First-principles data

Q: What does DFT (PBEsol) give for F2 H1 Tl1 in R-3m, no. 166?
A: The c13 is 22.64 GPa, the c33 is 36.91 GPa, the c44 is 2.44 GPa, the ν_VRH is 0.432, the polycrystalline longitudinal sound velocity is 2.347 km s⁻¹ and the transverse elastic wave velocity in the polycrystal is 0.810 km s⁻¹.